Simulation summary

| compound | system | method | remark | ¹¹⁵In quadrupolar coupling constant C_Q [MHz] | asymmetry parameter of the nuclear quadrupole interaction |
|---|---|---|---|---|---|
| a-InGaZnO4 at a low density of 4.75 g/cm³ | In atom (bonded to 6 O; 3.83 Å from the defect) at an O vacancy (charge 0; the missing O was bonded to 2 Ga and 1 Zn; nearest metals Zn at 1.3 Å, Ga at 1.6 Å, Ga at 1.7 Å, Ga at 3.5 Å and In at 3.8 Å) | r²SCAN | such values missed their lab check, which had only other elements; a learned potential made the glass | 91 | 0.67 |